When AsB (R3m) is calculated with r²SCAN, the net moment is 0.00 μB per atom.
We ran Quantum ESPRESSO (PBE, equivalent core) on HO–Si(NH)–S–Si–Cl dimers at +2% strain and found that its N 1s shift is -1.33 eV and its Si 2p shift of the right atom is 1.16 eV.
We ran r2SCAN+rVV10 on BrNbO2 (Pbcm) and found that its density is 4.91 g/cm³, its energy above competing phases is -11 meV/atom and its cohesive energy is 5.86 eV/atom.
We ran r²SCAN on H_i in intermetallic GdNiAl4 (Cmcm) and found that its binding energy of one added H atom is -0.17 eV, its volume that one added H atom takes up is 3.3 Å³ and its change of the cell's net moment with one H atom added is 0.01 μB.
We ran r²SCAN on the aluminum tungsten nitride AlWN3 (Cc) and found that its density is 5.26 g/cm³, its energy above competing phases is 188 meV/atom and its cohesive energy is 5.93 eV/atom.
We ran r2SCAN+rVV10 on the (20-21) surface of thorium rhodium silicide ThRh3Si2 (P6/mmm) and found that its surface energy is 1.92 J/m².
We ran our DFT code (PBE) on h-BN strained by (+3, −1)% with C substituting for B at (0,0), (1,0), (1,1) and for N at (0,-1), (0,0), (1,1), O for N at (2,1) and Be for B at (1,-1) and found that its zero-phonon line is 2.120 eV, its Huang-Rhys factor S is 0.875, its Stark dipole is 2.96 D and its triplet above the ground state is 1.96 eV.
When the gold zirconium chloride Au2ZrCl6 (I4/m) is calculated with r2SCAN+rVV10, the density is 4.64 g/cm³ and the cohesive energy is 3.60 eV/atom.
When intermetallic ThPt2 (Fd-3m) is calculated with r²SCAN, the density is 17.41 g/cm³, the energy above competing phases is 272 meV/atom, the cohesive energy is 6.80 eV/atom and the states at Fermi level is 0.87 per eV per atom.
We ran r²SCAN on the rubidium lead bismuth fluoride RbPbBiF6 (I4mm) and found that its net moment is 0.00 μB per atom.
We ran GGA-PBEsol on a 1-µm-thick Al4As3Sb layer doped at 1 × 10¹⁵ cm⁻³ and found that its energy above the binaries is 27.3 meV per atom.
We ran r2SCAN+rVV10 on GeSiTh (I-4m2) (without spin polarization) and found that its energy of formation is -0.58 eV per atom.
We ran GGA-PBE on MoC electrode on a HfO2/SiO2 gate dielectric (2.1 nm/0.7 nm) with 3 oxygen-plane and 4 contact-plane vacancies and the second plane containing 3 nitrogen and 1 oxygen and found that its work of separation is 8.29 J/m².
When Ge-doped GaPO4 (ATO framework) with a charge-compensating proton is calculated with r2SCAN-D4 geometry with tabulated atomic radii, the largest sphere that passes is 4.0 Å.
When CF2I(CH3) is calculated with VASP (PBE-MBD), the lattice energy is 41.4 kJ/mol and the density is 2.59 g/cm³.
When Si: the Si(001) surface with 1 Ge and 2 Si added, structure 8c4f72 is calculated with r²SCAN, the energy from the start is -0.44 eV.
When Br2ClK3 (P-3m1) is calculated with HSE, the theoretical least direct gap is 5.70 eV.
We ran r2SCAN+rVV10 on Rb2TiF6 (P-3m1) and found that its density is 3.97 g/cm³, its energy above competing phases is -62 meV/atom and its cohesive energy is 4.91 eV/atom. Measurements on it find a density of 3.6 g/cm³.
When the Pt(111) surface at a temperature of 50 °C and a pressure of 100 Pa is calculated with RPBE, the lowest exchange energy with the second layer is 0.00 eV and the barrier of OH + H is 0.24 eV.
When Bi2CoAlO6 (R3) is calculated with r2SCAN+U, the density is 9.01 g/cm³ and the energy above competing phases is 89 meV/atom.
We ran r2SCAN+rVV10 on BBiO3Ra3(1 1 0) (Pmn21) (remark: perhaps lowered by a distortion) and found that its surface energy is 0.58 J/m².
When the cobalt indium oxide CoInO3 (P21/m) is calculated with r2SCAN+U, the volume is 11.1 Å³ per atom.
We ran r²SCAN on the calcium lutetium oxide CaLu2O4 (Pnma) and found that its net moment is 0.00 μB per atom.
When Li2CaO2 (Pnma) is calculated with r²SCAN, the energy of formation is -2.35 eV per atom.